Simulation summary

Within DFT (r2SCAN), the V-Fe-Al compound VFe<sub>3</sub>Al<sub>2</sub> [P-3m1] is found to have a density ρ of 6.22 g/cm^3, an energy above the convex hull of competing phases of 59 meV atom⁻¹, a cohesive energy of the solid of 4.51 eV per atom and a DOS at E<sub>F</sub> of 0.62 per eV per atom.
SrGdRh4 [F-43m] was studied in DFT (r2SCAN), where its density ρ equals 9.94 g/cm^3, its energy above the convex hull of competing phases equals 9 meV atom⁻¹, its cohesive energy of the solid equals 5.08 eV per atom and its DOS at E<sub>F</sub> equals 0.72 per eV per atom.
YZn15V16O48 [P1] was studied in r2SCAN+U, where its density ρ equals 5.13 g/cm^3 and its energy above the convex hull of competing phases equals 39 meV atom⁻¹.
Within r2SCAN+rVV10, the magnesium beryllium nitride MgBe<sub>2</sub>N<sub>2</sub> [P-3m1] is found to have a density ρ of 3.10 g/cm^3, an energy above the convex hull of competing phases of -99 meV atom⁻¹ and a cohesive energy of the solid of 5.10 eV per atom.
Within DFT (r2SCAN), the calcium zirconium tantalum carbide CaZr<sub>7</sub>Ta<sub>8</sub>C<sub>16</sub> [P-1] is found to have a density ρ of 9.96 g/cm^3, an energy above the convex hull of competing phases of 28 meV atom⁻¹, a cohesive energy of the solid of 7.92 eV per atom and a DOS at E<sub>F</sub> of 0.24 per eV per atom.
Zr<sub>2</sub>CuGeSi<sub>3</sub> [Cmcm] was studied in DFT (r2SCAN), where its density ρ equals 5.86 g/cm^3, its energy above the convex hull of competing phases equals 14 meV atom⁻¹, its cohesive energy of the solid equals 5.32 eV per atom and its DOS at E<sub>F</sub> equals 0.27 per eV per atom.
Within DFT (r2SCAN), Zn15RhO16 [Cm] is found to have a density ρ of 5.80 g/cm^3, an energy above the convex hull of competing phases of 70 meV atom⁻¹ and a cohesive energy of the solid of 3.79 eV per atom.
Within r2SCAN+rVV10, cerium diantimonide [Cmce] is found to have a density ρ of 7.25 g/cm^3, an energy above the convex hull of competing phases of -20 meV atom⁻¹, a cohesive energy of the solid of 4.26 eV per atom and a DOS at E<sub>F</sub> of 0.57 per eV per atom.
the Ti-Mn-Sn compound TiMnSn<sub>4</sub> [P6<sub>2</sub>22] was studied in DFT (r2SCAN), where its density ρ equals 7.33 g/cm^3, its energy above the convex hull of competing phases equals 36 meV atom⁻¹, its cohesive energy of the solid equals 3.60 eV per atom and its DOS at E<sub>F</sub> equals 0.43 per eV per atom.
Bi2O2Se [I4/mmm] was studied in vdW-DF-cx, where its density ρ equals 9.56 g/cm^3 and its energy above the convex hull of competing phases equals -74 meV atom⁻¹.
Within DFT (r2SCAN), the copper zinc indium sulfide Cu<sub>2</sub>ZnIn<sub>2</sub>S<sub>5</sub> [C222<sub>1</sub>] is found to have a density ρ of 4.63 g/cm^3, an energy above the convex hull of competing phases of 3 meV atom⁻¹ and a cohesive energy of the solid of 3.59 eV per atom.
ordered In<sub>1.75</sub>Ga<sub>0.25</sub>O<sub>3</sub> [C2/c] was studied in DFT (r2SCAN), where its density ρ equals 6.98 g/cm^3, its energy above the convex hull of competing phases equals 19 meV atom⁻¹ and its cohesive energy of the solid equals 4.55 eV per atom.
Within r2SCAN+U, the barium yttrium cobalt oxide Ba<sub>2</sub>YCoO<sub>5</sub> [P2<sub>1</sub>/c] is found to have a density ρ of 5.59 g/cm^3 and an energy above the convex hull of competing phases of 2 meV atom⁻¹.
Within r2SCAN+D4, Bi<sub>3</sub>O<sub>2</sub>S<sub>3</sub> [I4/mmm] is found to have a density ρ of 7.61 g/cm^3 and an energy above the convex hull of competing phases of 32 meV atom⁻¹.
Nb2VC2 [R-3m] was studied in DFT (r2SCAN), where its density ρ equals 7.20 g/cm^3, its energy above the convex hull of competing phases equals 86 meV atom⁻¹, its cohesive energy of the solid equals 7.09 eV per atom and its DOS at E<sub>F</sub> equals 0.38 per eV per atom.
the Ca-Pd-Cu compound Ca<sub>3</sub>Pd<sub>2</sub>Cu [Pnma] was studied in DFT (r2SCAN), where its density ρ equals 4.66 g/cm^3, its energy above the convex hull of competing phases equals 29 meV atom⁻¹, its cohesive energy of the solid equals 3.56 eV per atom and its DOS at E<sub>F</sub> equals 0.49 per eV per atom.